Computed values

| crystal | symmetry | functional | remark | energy of mixing from Ag2B and Ag2C in the Fm-3m structure [meV/atom] |
|---|---|---|---|---|
| Ag₈BC₃ | Pm3̄m | mBEEF | doubtful: the cell and its end members may not have kept one structure | -1.373 |